Calculated properties

PBEsol predicts that B$_3$As$_2$Sb [No. 156] has a static dielectric constant ε$_0$ of 11.
r2SCAN gives Zn7SeSTe5 [Cm] a mean Zn-site bond distance (CN = 4) of 2.578 Å.
RPBE+D3 gives ordered In$_{0.5}$Al$_{0.5}$N [No. 156] ((0001)-plane biaxial strain: +1%) an electron effective mass m* of 0.16 mₑ.
r2SCAN gives VNbO$_4$ [No. 65] an average DOS within approximately ±0.2 eV of the Fermi level of 0.235 states/eV per atom, a spin polarisation in the vicinity of the Fermi level of 92.33 % and a largest local magnetic moment (spin contribution) of 1.794 μ_B.
WC gives ordered CrW$_{0.5}$Mo$_{0.5}$N$_2$ [No. 156] (remark: doubtful) an average DOS within approximately ±0.4 eV of the Fermi level of 0.584 states/eV per atom.
PBE predicts that V$_2$Se$_8$I [No. 97] ([110] axis strained uniaxially by +1.5%) has a lattice constant a of 9.816 Å, a cell length c of 12.53 Å, a density ρ of 4.734 g/cm^3, a mean NN distance of 2.484 Å, a shortest Se–X distance (X in the first shell) of 2.360 Å and a longest center-to-vertex distance in the Se coordination polyhedron of 2.638 Å.
PBEsol gives In3GaO6 [R3] (+1.6% biaxial strain in the (10-10) plane) an electron effective mass m* of 0.15 mₑ.
AM05 gives NiTa$_3$Si$_4$ [No. 6] a calculated electronic band gap of 0.0 eV.
PBE predicts that ordered Zr$_{0.25}$Ti$_{0.75}$Si$_2$ [No. 25] has an average DOS within approximately ±0.4 eV of the Fermi level of 0.271 states/eV per atom.
LDA predicts that PtCrS$_4$ [No. 10] has a total magnetic moment per atom of 0.4 Bohr magnetons per atom.
LDA predicts that WMoS3Se [P3m1] (+2% biaxial strain in the (0001) plane) has a harmonic mean of the directional hole effective masses of 0.646 mₑ.
vdW-DF2 gives PtTiTe$_4$ [No. 10] (P = 2 GPa) an average DOS within approximately ±0.2 eV of the Fermi level of 0.528 states/eV per atom, a spin polarisation in the vicinity of the Fermi level of 25.91 % and a largest local magnetic moment (spin contribution) of 0.212 μ_B.